Calculated properties

* amorphous SiO$_2$ with 4.1 OH groups/nm², adsorbed product of the step O-H* + (O)2Zr(NMe2)2* → (O)3Zr(NMe2)* + HNMe2 (earlier: Zr(NMe2)4 binds at O-H and loses NMe2 as HNMe2, then the grafted group loses NMe2 as HNMe2 to another O-H), coverage 0.69 per nm²: r²SCAN on r²SCAN+rVV10 geometries (remark: one small patch, and a learned potential made the glass; the surface is metastable, as it has a lower form; the product may have lower forms) ΔE$_{vac}$ relative to the adsorbate-free surface -0.52 eV
* hydroxylated anatase TiO$_2$ (001) facet with 4.7 singly coordinated OH groups per nm², adsorbed product of the step O-H* + O-Ti(NEt2)3* → (O)2Ti(NEt2)2* + HNEt2 (earlier: Ti(NEt2)4 binds at O-H and loses NEt2 as HNEt2), coverage 0.78 per nm²: r²SCAN on r²SCAN+rVV10 geometries (remark: the real surface's full reconstruction is left out; the product may have lower forms) ΔE$_{vac}$ relative to the adsorbate-free surface -0.95 eV
* clean In$_{0.5}$Ga$_{0.5}$As(110) slab, intact adsorbed H2O, coverage 0.69 per nm²: r²SCAN on r²SCAN+rVV10 geometries (remark: the alloy is an ordered stand-in) ΔE$_{vac}$ relative to the adsorbate-free surface -0.10 eV
* hydroxylated wurtzite ZnO(0001) (5.6 bridging OH/nm²), intact adsorbed ClF3, coverage 0.92 per nm²: r²SCAN on r²SCAN+rVV10 geometries (remark: the slab has an unscreened polarization field; partly dissociated, with a bond stretched by over 18%; at best metastable, as a reacted form is lower; a bond of the surface opens) ΔE$_{vac}$ relative to the adsorbate-free surface 1.71 eV
* F-terminated monoclinic HfO$_2$(001) (7.6 bridging F/nm²), intact adsorbed SiMe3(NHSiMe3), coverage 0.95 per nm²: r²SCAN on r²SCAN+rVV10 geometries (remark: one of several forms of this termination; the surface is metastable, as it has a lower form) ΔE$_{vac}$ relative to the adsorbate-free surface -0.75 eV
* (111) facet of MgO, hydroxylated to 13.1 bridging OH per nm², adsorbed product of the step O-H* + TiCl4 → O-TiCl3* + HCl, coverage 1.09 per nm²: r²SCAN on r²SCAN+rVV10 geometries (remark: the product may have lower forms) ΔE$_{vac}$ relative to the adsorbate-free surface 3.37 eV
* In$_2$O$_3$(111) (bixbyite, hydroxylated, bridging OH: 3.4 nm⁻²), reacted acetylacetone (enol) (split into C5H7O2 (on In) and H (on O)), coverage 0.56 per nm²: r²SCAN on r²SCAN+rVV10 geometries (remark: other products may be lower) ΔE$_{vac}$ relative to the adsorbate-free surface -0.17 eV
* pristine β-Si$_3$N$_4$(10$\bar{1}$0), reacted ZnEt2 (split into C2H5Zn (on N) and C2H5 (on Si)), coverage 0.76 per nm²: r²SCAN on r²SCAN+rVV10 geometries (remark: other products may be lower) ΔE$_{vac}$ relative to the adsorbate-free surface -0.47 eV